{"formula": "MoSi2", "sg": "I4/mmm", "case": "Pt_Mo center", "xc": "DFT (PBEsol)", "remark": "not checked against measurements", "ΔE_f relative to the most stable Pt site (Mo-rich limit set by E_f = 0 for a native defect) [eV]": 3.48, "ΔE_f relative to the most stable Pt site (Si-rich limit set by E_f = 0 for a native defect) [eV]": 0.00, "ΔE_f relative to the most stable Pt site (midpoint chemical potentials) [eV]": 0.00}
{"formula": "RhSi", "sg": "Pnma", "case": "Pt on Rh's site", "xc": "RPBE", "remark": "not checked against measurements", "ΔE_f relative to the most stable Pt site (Rh-rich limit set by E_f = 0 for a native defect) [eV]": 0.42, "ΔE_f relative to the most stable Pt site (Si-rich limit set by E_f = 0 for a native defect) [eV]": 0.00, "ΔE_f relative to the most stable Pt site (midpoint chemical potentials) [eV]": 0.00}